{"formula": "α-AlF₃(011̄2) with a single AlF₃ ad-unit", "case": "reaction Al(SCH3)2* + F* + CH3SH(g) → Al(SCH3)3* + HF(g) at the added Al atom (originally bonded to 5 F), A = 1.92 nm² per surface cell", "xc": "r2SCAN+rVV10", "remark": "not checked against measurements", "reaction energy of the ligand's uptake [eV]": 0.89}
{"formula": "MgCl₂(101̄4) surface", "case": "reaction Mg(NMe3)* + NMe3(g) → Mg(NMe3)2* at a top Mg atom (originally bonded to 5 Cl), A = 1.56 nm² per surface cell", "xc": "RPBE//r2SCAN+rVV10", "remark": "not checked against measurements; a state may be metastable", "reaction energy of the ligand's uptake [eV]": 0.69}
{"formula": "ZrF₄(1̄11) in the β phase", "case": "reaction Zr* + F* + HI(g) → ZrI* + HF(g) at a top Zr atom (originally bonded to 6 F), A = 1.80 nm² per surface cell", "xc": "r2SCAN+rVV10", "remark": "not checked against measurements", "reaction energy of the ligand's uptake [eV]": 0.40}
{"formula": "fluorinated bixbyite In2O3(111), with 3.4 F per nm²", "case": "reaction In(NMe2)* + F* + HNMe2(g) → In(NMe2)2* + HF(g) at a top In atom (originally bonded to 3 O and 3 F), 1.78 nm² cell", "xc": "rev-vdW-DF2//r2SCAN+rVV10", "remark": "not checked against measurements; a state may be metastable", "reaction energy of the ligand's uptake [eV]": 1.10}
{"formula": "bare monoclinic ZrO2(-111)", "case": "reaction Zr(OCH3)2* + CH3OH(g) → Zr(OCH3)3* + H* (on O) at a top Zr atom (originally bonded to 6 O), 1.33 nm² cell", "xc": "HSE06-D3(BJ)//r2SCAN+rVV10", "remark": "not checked against measurements; a state may be metastable", "reaction energy of the ligand's uptake [eV]": -1.08}
{"formula": "MgF₂(110) surface", "case": "reaction Mg* + pyridine(g) → Mg(py)* (py = pyridine) at a top Mg atom (originally bonded to 5 F), A = 1.58 nm² per surface cell", "xc": "ωB97M-V//r2SCAN+rVV10", "remark": "not checked against measurements", "reaction energy of the ligand's uptake [eV]": -1.50}
{"formula": "fluorinated hexagonal wurtzite (P6_3mc) ZnO(101̄0) with 11.9 F/nm²", "case": "reaction Zn(OiPr)* + F* + iPrOH(g) → Zn(OiPr)2* + HF(g) at a top Zn atom (originally bonded to 4 F and 1 O), A = 1.34 nm² per surface cell", "xc": "rev-vdW-DF2//r2SCAN+rVV10", "remark": "not checked against measurements; the surface is metastable, as it has a lower form", "reaction energy of the ligand's uptake [eV]": 0.01}
{"formula": "fluorinated α-Al₂O₃(0001), θ(F) = 10.2 nm⁻²", "case": "reaction AlCl* + F* + HCl(g) → AlCl2* + HF(g) at a top Al atom (originally bonded to 3 F and 3 O), with surface reconstruction, 1.37 nm² surface cell", "xc": "rev-vdW-DF2//r2SCAN+rVV10", "remark": "not checked against measurements; a state may be metastable; the starting site has a lower form; the surface has many rebuilt forms, and lower ones may exist", "reaction energy of the ligand's uptake [eV]": 0.41}
{"formula": "amorphous HfO2 with 6.7 F per nm²", "case": "reaction HfI2* + F* + HI(g) → HfI3* + HF(g) at a top Hf atom (originally bonded to 5 F and 1 O), 1.19 nm² cell", "xc": "RPBE//r2SCAN+rVV10", "remark": "not checked against measurements; a state may be metastable; one patch of a glass that a learned potential made; the surface is metastable, as it has a lower form", "reaction energy of the ligand's uptake [eV]": 0.64}
{"formula": "non-crystalline HfF₄", "case": "reaction Hf* + F* + H2(g) → HfH* + HF(g) at a top Hf atom (originally bonded to 6 F), A = 1.39 nm² per surface cell", "xc": "rev-vdW-DF2//r2SCAN+rVV10", "remark": "not checked against measurements; one site of one small amorphous model", "reaction energy of the ligand's uptake [eV]": 2.27}
{"formula": "PbF₂(111) in the β phase", "case": "reaction Pb* + F* + CH4(g) → Pb(CH3)* + HF(g) at a top Pb atom (originally bonded to 7 F), A = 1.35 nm² per surface cell", "xc": "rev-vdW-DF2//r2SCAN+rVV10", "remark": "not checked against measurements", "reaction energy of the ligand's uptake [eV]": 3.08}
{"formula": "LaF₃(0001) surface", "case": "reaction LaCl2* + F* + HCl(g) → LaCl3* + HF(g) at a top La atom (originally bonded to 9 F), A = 1.33 nm² per surface cell", "xc": "ωB97M-V//r2SCAN+rVV10", "remark": "not checked against measurements", "reaction energy of the ligand's uptake [eV]": -0.18}
{"formula": "β-ZrF₄(100) + 1 ZrF₄ unit", "case": "reaction Zr(hfac)3* + F* + Hhfac(g) → Zr(hfac)4* + HF(g) at the added Zr atom (originally bonded to 6 F), A = 1.54 nm² per surface cell", "xc": "rev-vdW-DF2//r2SCAN+rVV10", "remark": "not checked against measurements; a state may be metastable; crowded by its periodic images", "reaction energy of the ligand's uptake [eV]": 0.66}
{"formula": "LaCl₃(101̄0) surface", "case": "reaction La(CH3)2* + Cl* + CH4(g) → La(CH3)3* + HCl(g) at a top La atom (originally bonded to 8 Cl), A = 1.96 nm² per surface cell", "xc": "ωB97M-V//r2SCAN+rVV10", "remark": "not checked against measurements", "reaction energy of the ligand's uptake [eV]": 3.45}
{"formula": "fluorinated β-Ga₂O₃(010) with 11.6 F/nm²", "case": "reaction GaH* + F* + H2(g) → GaH2* + HF(g) at a top Ga atom (originally bonded to 3 F and 2 O), A = 1.37 nm² per surface cell", "xc": "ωB97M-V//r2SCAN+rVV10", "remark": "not checked against measurements; a state may be metastable; the surface is metastable, as it has a lower form", "reaction energy of the ligand's uptake [eV]": 1.55}
{"formula": "fivefold-coordinated site on ScF₃(100)", "case": "reaction Sc(NH3)* + NH3(g) → Sc(NH3)2* at a top Sc atom (originally bonded to 5 F), A = 1.62 nm² per surface cell", "xc": "rev-vdW-DF2//r2SCAN+rVV10", "remark": "not checked against measurements; a state may be metastable", "reaction energy of the ligand's uptake [eV]": -0.42}
{"formula": "fluorinated (111) surface of cubic bixbyite Y₂O₃, 3.1 F atoms/nm²", "case": "reaction Y* + F* + CH4(g) → Y(CH3)* + HF(g) at a top Y atom (originally bonded to 3 O and 3 F), A = 1.94 nm² per surface cell", "xc": "rev-vdW-DF2//r2SCAN+rVV10", "remark": "not checked against measurements", "reaction energy of the ligand's uptake [eV]": 2.98}
{"formula": "α-cristobalite SiO2(101) with 4.9 F per nm²", "case": "reaction Si* + F* + CH3COOH(g) → Si(CH3COO)* + HF(g) at a top Si atom (originally bonded to 3 O and 1 F), 1.63 nm² cell", "xc": "r2SCAN+rVV10", "remark": "not checked against measurements", "reaction energy of the ligand's uptake [eV]": 0.49}
{"formula": "sixfold-coordinated site on GaF₃(011̄2)", "case": "reaction GaCl2* + F* + SiCl4(g) → GaCl3* + SiFCl3(g) at a top Ga atom (originally bonded to 6 F), A = 2.01 nm² per surface cell", "xc": "rev-vdW-DF2//r2SCAN+rVV10", "remark": "not checked against measurements; a state may be metastable", "reaction energy of the ligand's uptake [eV]": 0.02}
{"formula": "clean NiO(100) slab", "case": "reaction Ni(acnac)* + Hacnac(g) → Ni(acnac)2* + H* (on O) (acnac = 4-iminopent-2-en-2-olate) at a top Ni atom (originally bonded to 5 O), A = 1.38 nm² per surface cell", "xc": "ωB97M-V//r2SCAN+rVV10", "remark": "not checked against measurements", "reaction energy of the ligand's uptake [eV]": -1.64}
{"formula": "CoCl₂(101̄4) surface", "case": "reaction CoH* + Cl* + H2(g) → CoH2* + HCl(g) at a top Co atom (originally bonded to 5 Cl), A = 1.49 nm² per surface cell", "xc": "RPBE//r2SCAN+rVV10", "remark": "not checked against measurements; a state may be metastable; another spin state is close in energy; includes a rearrangement of the surface", "reaction energy of the ligand's uptake [eV]": 0.35}
{"formula": "NiCl2(10-14)", "case": "reaction Ni(OiPr)* + Cl* + iPrOH(g) → Ni(OiPr)2* + HCl(g) at a top Ni atom (originally bonded to 5 Cl), 1.44 nm² cell", "xc": "rev-vdW-DF2//r2SCAN+rVV10", "remark": "not checked against measurements", "reaction energy of the ligand's uptake [eV]": 0.70}
{"formula": "YF3(010)", "case": "reaction YH* + F* + H2(g) → YH2* + HF(g) at a top Y atom (originally bonded to 8 F), 1.66 nm² cell", "xc": "RPBE//r2SCAN+rVV10", "remark": "not checked against measurements", "reaction energy of the ligand's uptake [eV]": 1.81}